Computed values

formula & system & theory & remark & zero-point correction to the forward barrier (with hydrogen) [eV] & zero-point correction to the forward barrier (with deuterium) [eV] & zero-point correction to the reverse barrier (with hydrogen) [eV] & zero-point correction to the reverse barrier (with deuterium) [eV] & zero-point correction to the reaction energy (with hydrogen) [eV] & zero-point correction to the reaction energy (with deuterium) [eV] \\
\hline
dangling bond on an N atom bonded to two Si, near the Si$_4$O$_5$N$_2$–Si(001) interface & 4.6 Å into the amorphous Si4O5N2 from interface 2, total charge 0, reaction: N-H + H′2 → N-H′ + HH′ & r²SCAN & one path at one site in one model; the reactants have a lower arrangement; only H's modes are counted; not checked against measurements & -0.072 & -0.051 & -0.072 & -0.051 & -0.001 & 0.000 \\